Crystal, System, Method, Remark, Result
wet-etch step in which aqueous H2O2 breaks the Al-O bond of the Al2O3 cluster model AlCl2(H2O)-OAl(OH)2(H2O) while keeping its own O-O bond, "3 added explicit waters, c(etchant) = 1 mol/L, via initial addition of the new group to the metal", LC-ωPBE-D3(BJ)/SMD//B3LYP-D4, "this method missed its lab check; the change with temperature is unreliable; the metal has fewer neighbors than in many solids, so may react far more easily than its film; the metal may hold too few waters; ωB97M-V's barriers on metals are below measured ones; forms with a further bridge, which can be much lower, were left out", "log10 of the Eyring rate per bond in s⁻¹ (80 °C, 1 mol/L of etchant) 4.4"
the aqueous cleavage of the Ti-O bond of TiF3-OSi(OH)3 (a cluster model of a silicate of Ti) by H2O2 (keeping its O-O bond), "3 further explicit waters, etchant at 1 mol/L, a path on which the metal first binds the new group", PBE0-D3(BJ)/SMD//B3LYP-D4, "this method missed its lab check; the change with temperature is unreliable; the metal has fewer neighbors than in many solids, so may react far more easily than its film; the metal may hold too few waters; ωB97M-V's barriers on metals are below measured ones; forms with a further bridge, which can be much lower, were left out", "log10 of the Eyring rate per bond in s⁻¹ (80 °C, 1 mol/L of etchant) 9.1"
"Ga-O bond-breaking step in the aqueous HF etching of In, Ga, Zn or Sn oxide (e.g. IGZO or ITO, modeled by the Ga(OH)2(H2O)-OZn(OH)(H2O)2 cluster)", "3 added explicit waters, c(etchant) = 1 mol/L, via initial addition of the new group to the metal", LC-ωPBE-D3(BJ)/SMD//B3LYP-D4, "this method missed its lab check; the change with temperature is unreliable; the metal has fewer neighbors than in many solids, so may react far more easily than its film; the metal may hold too few waters; ωB97M-V's barriers on metals are below measured ones; forms with a further bridge, which can be much lower, were left out", "log10 of the Eyring rate per bond in s⁻¹ (80 °C, 1 mol/L of etchant) 7.2"
aqueous Si–Si hydrolysis of the silicon model cluster Si(OH)3–SiH(SiH3)2, "associative pathway in pure water, 3 extra explicit H2O", r2SCAN-D4/SMD//B3LYP-D4, this method missed its lab check; the change with temperature is unreliable, "log10 of the Eyring rate per bond in s⁻¹ (80 °C, in pure water) 0.4; log10 of the Eyring rate per bond in s⁻¹ (160 °C, in pure water) 0.9"
Ge-F bond cleavage in Ge(OH)3-F by HF in the presence of H3O⁺ in water, "3 extra explicit H2O, [preassociated etchant] = 1 M, associative mechanism", r2SCAN-D4/SMD//B3LYP-D4, this method missed its lab check; the change with temperature is unreliable, "log10 of the Eyring rate per bond in s⁻¹ (80 °C, 1 mol/L of preassociated etchant) 6.5"
aqueous oxidation of the Si-H bond in Si(OH)3-H by H2O2 with NH3, "3 more explicit waters, c(etchant) = 1 mol/L, etchant preassembled, oxidation in multiple steps", r2SCAN-D4/SMD//B3LYP-D4, this method missed its lab check; the change with temperature is unreliable, "log10 of the Eyring rate per bond in s⁻¹ (80 °C, 1 mol/L of preassociated etchant) 5.4"
acid hydrolysis of the Si-O bond in Si(OH)3-OH by aqueous H3O⁺, "no added explicit water, 1 mol L⁻¹ etchant, associative reaction path", PBE0-D3(BJ)/SMD//B3LYP-D4, this method missed its lab check; the change with temperature is unreliable; with so few waters the barrier may be far off, "log10 of the Eyring rate per bond in s⁻¹ (80 °C, 1 mol/L of etchant) 5.2; log10 of the Eyring rate per bond in s⁻¹ (160 °C, 1 mol/L of etchant) 5.9"
aqueous Si-Ge scission with F⁻ as the etching species (Si(GeH3)(OH)2-GeH3 cluster for SiGe), "no added explicit water, 1 mol L⁻¹ etchant, associative reaction path", r2SCAN-D4/SMD//B3LYP-D4, this method missed its lab check; the change with temperature is unreliable; with so few waters the barrier may be far off; ωB97M-V's barriers for Ge and SiGe are far above those from measured etch rates, "log10 of the Eyring rate per bond in s⁻¹ (80 °C, 1 mol/L of etchant) 9.2"
"Si(CH3)(OH)2–OSiH3 + H3O⁺(aq) (Si–O acid hydrolysis, low-k OSG cluster model)", "microsolvated with 1 extra H2O, 1 mol·L⁻¹ etchant, associative (via adduct)", PBE0-D3(BJ)/SMD//B3LYP-D4, this method missed its lab check; the change with temperature is unreliable; with so few waters the barrier may be far off, "log10 of the Eyring rate per bond in s⁻¹ (80 °C, 1 mol/L of etchant) -0.6; log10 of the Eyring rate per bond in s⁻¹ (160 °C, 1 mol/L of etchant) 0.6"
cleavage of the Si–Cl bond in the Si(SiH3)3–Cl cluster model of halogen-etched silicon by OH⁻ in aqueous solution, "1 M etchant, no further explicit water, direct path not via an adduct", ωB97M-V/C-PCM//B3LYP-D4, "this method missed its lab check; the change with temperature is unreliable; rough, as its top isn't a saddle; with so few waters the barrier may be far off", "log10 of the Eyring rate per bond in s⁻¹ (80 °C, 1 mol/L of etchant) 9.1"
wet chemical oxidation of the Ga-As bond in GaAs (cluster model Ga(OH)2(H2O)-AsH2) by aqueous H2O2, "1 explicit waters beyond the reactants, c(etchant) = 1 mol/L, multistep oxidation", r2SCAN-D4/SMD//B3LYP-D4, "this method missed its lab check; B3LYP-D4 and ωB97M-V disagree, so the saddle may be misplaced; the metal has fewer neighbors than in many solids, so may react far more easily than its film; the metal may hold too few waters; ωB97M-V's barriers on metals are below measured ones", "log10 of the Eyring rate per bond in s⁻¹ (25 °C, 1 mol/L of etchant) 0.8"
aqueous reaction of the OH⁻ ion with HfF3-NH2 (a model cluster for the oxidised surface of hafnium nitride) that breaks the Hf–N bond, "microsolvated by 3 additional H2O, c(etchant) = 1 mol/L, bond hydrolysis", ωB97M-V/C-PCM//B3LYP-D4, "this method missed its lab check; the change with temperature is unreliable; the metal has fewer neighbors than in many solids, so may react far more easily than its film; the metal may hold too few waters; ωB97M-V's barriers on metals are below measured ones", "log10 of the Eyring rate per bond in s⁻¹ (80 °C, 1 mol/L of etchant) 4.9"
the aqueous cleavage of the Si-H bond of Si-H on the dimer of a nine-atom cage cut from Si(100) and capped with H (a cluster model of silicon) by F⁻, "3 further explicit waters, etchant at 1 mol/L, associative path", r2SCAN-D4/SMD//B3LYP-D4, this method missed its lab check; the change with temperature is unreliable, "log10 of the Eyring rate per bond in s⁻¹ (80 °C, 1 mol/L of etchant) -6.0"
water attack on the SiF2-NH Si-N bond of the cyclic silicon nitride cluster SiF2NH(SiH2NH) in aqueous solution, "associative pathway in pure water, 3 extra explicit H2O", r2SCAN-D4/SMD//B3LYP-D4, this method missed its lab check; the change with temperature is unreliable; ωB97M-V's Si-N barriers are far below those from measured etch rates, "log10 of the Eyring rate per bond in s⁻¹ (80 °C, in pure water) 8.2; log10 of the Eyring rate per bond in s⁻¹ (160 °C, in pure water) 7.7"
"wet-etch cleavage of the B–N linkage in B(NH2)2–NHB(NH2)2 by F⁻ in aqueous solution, a cluster model for boron nitride", "3 extra explicit H2O, [etchant] = 1 M, associative pathway", r2SCAN-D4/SMD//B3LYP-D4, this method missed its lab check; the change with temperature is unreliable, "log10 of the Eyring rate per bond in s⁻¹ (80 °C, 1 mol/L of etchant) -5.1"
"aqueous Zr(OH)3-OZr(OH)3 + HF2⁻ reaction (Zr–O cleavage, ZrO2 cluster model)", "no further explicit waters, etchant at 1 mol/L, a path on which the metal first binds the new group", r2SCAN-D4/SMD//B3LYP-D4, "this method missed its lab check; the change with temperature is unreliable; the metal has fewer neighbors than in many solids, so may react far more easily than its film; the metal may hold too few waters; with so few waters the barrier may be far off; ωB97M-V's barriers on metals are below measured ones; forms with a further bridge, which can be much lower, were left out", "log10 of the Eyring rate per bond in s⁻¹ (80 °C, 1 mol/L of etchant) 3.6"
the aqueous cleavage of the Ti-O bond of Ti(OH)F2-OTi(OH)3 (a cluster model of TiO2) by H3PO4, "3 further explicit waters, etchant at 1 mol/L, a path on which the metal first binds the new group", ωB97M-V/C-PCM//B3LYP-D4, "this method missed its lab check; the change with temperature is unreliable; the metal has fewer neighbors than in many solids, so may react far more easily than its film; the metal may hold too few waters; ωB97M-V's barriers on metals are below measured ones; forms with a further bridge, which can be much lower, were left out", "log10 of the Eyring rate per bond in s⁻¹ (80 °C, 1 mol/L of etchant) 1.9; log10 of the Eyring rate per bond in s⁻¹ (160 °C, 1 mol/L of etchant) 3.9"
aqueous Si-Ge scission with F⁻ as the etching species (Si(OH)F2-GeH3 cluster for SiGe), "3 extra explicit H2O, [etchant] = 1 M, associative pathway", ωB97M-V/C-PCM//B3LYP-D4, this method missed its lab check; the change with temperature is unreliable; ωB97M-V's barriers for Ge and SiGe are far above those from measured etch rates, "log10 of the Eyring rate per bond in s⁻¹ (80 °C, 1 mol/L of etchant) 6.1"
Ga–O bond cleavage in the Ga silicate cluster model [Ga(OH)3-OSi(OH)3]⁻ by OH⁻ in aqueous solution, "microsolvated by 3 additional H2O, c(etchant) = 1 mol/L, bond hydrolysis", r2SCAN-D4/SMD//B3LYP-D4, "this method missed its lab check; the change with temperature is unreliable; continuum solvation is poor at so high a charge; the metal has fewer neighbors than in many solids, so may react far more easily than its film; the metal may hold too few waters; ωB97M-V's barriers on metals are below measured ones; forms with a further bridge, which can be much lower, were left out", "log10 of the Eyring rate per bond in s⁻¹ (80 °C, 1 mol/L of etchant) 8.1"
wet chemical oxidation of the Zn-Se bond in ZnSe (cluster model Zn(OH)(H2O)2-SeH) by aqueous H2O2, "3 extra explicit H2O, [etchant] = 1 M, multistep oxidation pathway", LC-ωPBE-D3(BJ)/SMD//B3LYP-D4, "this method missed its lab check; the change with temperature is unreliable; the metal has fewer neighbors than in many solids, so may react far more easily than its film; the metal may hold too few waters; ωB97M-V's barriers on metals are below measured ones", "log10 of the Eyring rate per bond in s⁻¹ (80 °C, 1 mol/L of etchant) -9.5"
"aqueous SiF3-NHBH2 + OH⁻ reaction (Si–N cleavage, SiBN cluster model)", "3 extra explicit H2O, [etchant] = 1 M, associative pathway", ωB97M-V/C-PCM//B3LYP-D4, this method missed its lab check; the change with temperature is unreliable; ωB97M-V's Si-N barriers are far below those from measured etch rates, "log10 of the Eyring rate per bond in s⁻¹ (80 °C, 1 mol/L of etchant) -1.9"
Si–O cleavage reaction SiF3–OTi(OH)3 + F⁻ in water (titanium silicate cluster model), "3 extra explicit H2O, [etchant] = 1 M, associative pathway", r2SCAN-D4/SMD//B3LYP-D4, "this method missed its lab check; the change with temperature is unreliable; the metal has fewer neighbors than in many solids, so may react far more easily than its film; the metal may hold too few waters; forms with a further bridge, which can be much lower, were left out", "log10 of the Eyring rate per bond in s⁻¹ (80 °C, 1 mol/L of etchant) 5.1"
Si-O bond hydrolysis of SiH3-OH with H3PO4 assistance in aqueous medium, "3 extra explicit H2O, [etchant] = 1 M, associative pathway", PBE0-D3(BJ)/SMD//B3LYP-D4, this method missed its lab check; the change with temperature is unreliable, "log10 of the Eyring rate per bond in s⁻¹ (80 °C, 1 mol/L of etchant) 3.7; log10 of the Eyring rate per bond in s⁻¹ (160 °C, 1 mol/L of etchant) 3.9"
the aqueous oxidation of the Si-Ge bond of Si(GeH3)2(OH)-GeH3 (a cluster model of SiGe) by peracetic acid with HF, "3 further explicit waters, etchant at 1 mol/L, its parts already together, multistep oxidation", LC-ωPBE-D3(BJ)/SMD//B3LYP-D4, this method missed its lab check; the change with temperature is unreliable; ωB97M-V's barriers for Ge and SiGe are far above those from measured etch rates, "log10 of the Eyring rate per bond in s⁻¹ (80 °C, 1 mol/L of preassociated etchant) -3.7"